Calculated properties

At the DFT-PBEsol level, the (11-20) surface of ScBN2 [P3m1] (4.6 Å film) shows a surface energy γ of -0.08 J/m². According to r2SCAN+SOC, In4GaAs5(100) surface [I-4] (thickness t = 9.5 Å) (remark: doubtful: it includes the strain energy of another functional's geometry) has a surface energy γ of 0.87 J/m². According to PET-MAD-S 1.6 (machine-learned potential), ScSeS(001) surface [C2/m] (thickness t = 5.0 Å) has a surface energy γ of 0.28 J/m². At the vdW-DF3-opt1 level, RhGeO4(010) surface [Cmmm] (thickness t = 12.6 Å) (remark: doubtful: it includes the strain energy of another functional's geometry) shows a surface energy γ of 1.61 J/m². At the DFT-PBEsol level, the (001) surface of NaIn2I3 [Immm] (14.3 Å film) shows a surface energy γ of 0.14 J/m². At the DFT-r2SCAN level, CrFeCoGa(110) surface [F-43m] (thickness t = 4.0 Å) (remark: doubtful: it includes the strain energy of another functional's geometry) shows a surface energy γ of 2.24 J/m². According to DFT-PBEsol, the (10-11) surface of CaZn2Sb2 [P-3m1] (10.2 Å film) has a surface energy γ of 0.37 J/m². According to EAM (force field), Ta6W5Al(001) surface [Immm] (thickness t = 20.5 Å) has a surface energy γ of 2.33 J/m². At the r2SCAN+SOC level, the (010) surface of Cs2Pb2STe2 [C2/m] (7.9 Å film) (remark: doubtful: it includes the strain energy of another functional's geometry) shows a surface energy γ of 0.16 J/m². According to MACE-MPA-0 (machine-learned potential), the (0001) surface of Pd3Cu [P63/mmc] (8.9 Å film) has a surface energy γ of 1.29 J/m². According to N12, HfPd3Al2(10-10) surface [P-3m1] (thickness t = 3.8 Å) (remark: doubtful: it includes the strain energy of another functional's geometry) has a surface energy γ of 1.88 J/m². At the DFT-PBEsol level, Sc2Cu2Sn(101) surface [P4/mbm] (thickness t = 9.3 Å) shows a surface energy γ of 1.58 J/m². At the DFT-HSE06 level, ScHfTi2Sb2(100) surface [I4mm] (thickness t = 7.9 Å) (remark: doubtful: it includes the strain energy of another functional's geometry) shows a surface energy γ of 1.71 J/m². According to DFT-HSE06, In2GeTe(110) surface [I-42d] (thickness t = 4.5 Å) has a surface energy γ of 0.35 J/m². At the AM05 level, the (11-20) surface of SrAu3 [R-3m] (4.7 Å film) shows a surface energy γ of 0.98 J/m². According to DFT-r2SCAN, the (010) surface of BaYNO [Pca21] (8.4 Å film) has a surface energy γ of 0.40 J/m². At the DFT-r2SCAN level, Mg2YAg(110) surface [F-43m] (thickness t = 7.4 Å) shows a surface energy γ of 0.96 J/m². At the r2SCAN+rVV10 level, CoCu4Al5(100) surface [C2/m] (thickness t = 20.0 Å) (remark: doubtful: it includes the strain energy of another functional's geometry) shows a surface energy γ of 2.03 J/m². According to PET-OMat-S (machine-learned potential), the (100) surface of La2Ni2In [P4/mbm] (11.3 Å film) has a surface energy γ of 0.95 J/m². At the optB88-vdW level, Sc2AgGa2(100) surface [P4/mbm] (thickness t = 13.4 Å) (remark: doubtful: it includes the strain energy of another functional's geometry) shows a surface energy γ of 1.59 J/m². At the DFT-HSE06 level, SrS3(100) surface [Aea2] (thickness t = 6.7 Å) shows a surface energy γ of 0.26 J/m². At the PET-MAD-S 1.6 (machine-learned potential) level, the (110) surface of MgAgSn [F-43m] (4.6 Å film) shows a surface energy γ of 0.83 J/m². According to DFT-r2SCAN, Y4Ge2N(001) surface [I4/mmm] (thickness t = 22.6 Å) has a surface energy γ of 0.89 J/m². According to DFT-HSE06, Ni3Fe(11-20) surface [R-3m] (thickness t = 7.4 Å) (remark: doubtful: it includes the strain energy of another functional's geometry) has a surface energy γ of 1.64 J/m². At the DFT-r2SCAN level, Al2Te3(010) surface [Cc] (thickness t = 12.7 Å) shows a surface energy γ of 0.33 J/m². At the SCAN+rVV10 level, CsAuClF2(100) surface [C2/m] (thickness t = 9.4 Å) (remark: doubtful: it includes the strain energy of another functional's geometry) shows a surface energy γ of 0.28 J/m². At the DFT-r2SCAN level, CaAu2GaAl(100) surface [P4/nmm] (thickness t = 8.6 Å) shows a surface energy γ of 0.99 J/m². According to DFT-PBEsol, MgScPd4Sn2(11-20) surface [R-3m] (thickness t = 11.4 Å) has a surface energy γ of 1.15 J/m². At the DFT-r2SCAN level, Y3ZnN(100) surface [Cmcm] (thickness t = 5.3 Å) shows a surface energy γ of 1.26 J/m². According to DFT (LDA), the (100) surface of Sr2Pd4As3 [I-4m2] (6.4 Å film) (remark: doubtful: it includes the strain energy of another functional's geometry) has a surface energy γ of 1.31 J/m². According to DFT-r2SCAN, Fe2Co3Ge(10-10) surface [P-3m1] (thickness t = 3.4 Å) (remark: doubtful: it includes the strain energy of another functional's geometry) has a surface energy γ of 2.62 J/m². According to r2SCAN+rVV10, Ni2SeTe2(001) surface [P-1] (thickness t = 9.9 Å) (remark: doubtful: it includes the strain energy of another functional's geometry) has a surface energy γ of 0.22 J/m².